Computed values

1. MgRhCoSi in F-43m, neutral Co-on-Mg antisite, 32-atom cell, from the pure elements: DFT-r2SCAN formation enthalpy 0.5 eV
2. NaAcFeH$_6$ in P3m1, neutral H self-interstitial, 27-atom supercell, referenced to the pure elements: DFT-PBEsol formation enthalpy 0.3 eV
3. Sc2Sn3Bi in I41/amd, neutral Bi-on-Sc antisite, 24-atom cell, from the pure elements: DFT-PBEsol formation enthalpy 2.5 eV
4. Y$_2$HfPt$_3$Si$_4$ in P$\bar{4}$m2, neutral Hf self-interstitial, 30-atom supercell, referenced to the pure elements: DFT-r2SCAN formation enthalpy 3.3 eV
5. VW$_4$Ge$_2$Si$_8$ in Fmm2, neutral Ge-on-W antisite defect (next to 3 Ge and 7 Si), 45-atom supercell, referenced to the pure elements: DFT-r2SCAN formation enthalpy 4.7 eV
6. BiInSb$_6$Te$_{12}$ in P1, neutral vacancy on the Sb sublattice (site 1 of 6), 40-atom supercell, referenced to the pure elements: rVV10 formation enthalpy 1.8 eV
7. Fe$_4$CoNi$_7$ in P$\bar{1}$, neutral Fe-on-Ni antisite defect (site 4 of 4), 24-atom supercell, referenced to the pure elements: DFT-PBEsol formation enthalpy 0.1 eV
8. Ru$_3$IrCu$_2$Al$_6$ in P4/mmm, neutral vacancy on the Al sublattice (next to 6 Al, 4 Cu and 4 Ir), 48-atom supercell, referenced to the pure elements: BEEF-vdW (remark: doubtful: it includes the strain energy of another functional's geometry) formation enthalpy 1.3 eV
9. MnCO3 in P2/c, neutral Mn vacancy, 40-atom cell, from the pure elements: r2SCAN+rVV10 (remark: not the ground state) formation enthalpy 4.3 eV
10. Nb$_3$Se$_5$ in P1, neutral vacancy on the Nb sublattice (site 5 of 6), 48-atom cell, Nb-rich growth conditions: MACE-MPA-0+D3(BJ) (machine-learned potential) formation enthalpy 3.3 eV
11. CaPtP in P213, neutral O interstitial, 24-atom cell, from the pure elements: MACE-MPA-0 (machine-learned potential) formation enthalpy -3.3 eV
12. Ga$_2$Al$_2$P$_3$As in Pm, neutral vacancy on the As sublattice, 32-atom supercell, referenced to the pure elements: DFT-HSE06 (remark: doubtful: it includes the strain energy of another functional's geometry) formation enthalpy 4.1 eV